Simulation summary

Within rev-vdW-DF2//r²SCAN+rVV10, bis(ethylcyclopentadienyl)ruthenium adsorbed on a full inhibitor layer of butylphosphonic acid (bound by BuPO3H2 + OH* → PC4H10O3* + H2O; 5.4 per nm²) on a-Al2O3 slab with 7.2 surface OH per nm² (1.11 nm² cell) (remark: not checked against measurements; one patch of a glass that a learned potential made; the reference layer relaxed to a lower form; the slab has a lower form) is found to have an energy change on adsorption of the intact molecule (negative if bound) of -0.67 eV.